DFT results

Hf3ZrMn2GaSb2 (space group Amm2)
functional: PET-OMat-S (machine-learned potential)
remark: not the ground state; doubtful: the cell and its end members may not have kept one structure
formation energy referenced to the P-62m phases of Hf3Zr3GaSb2 and Hf3Mn3GaSb2: 46.59 meV per atom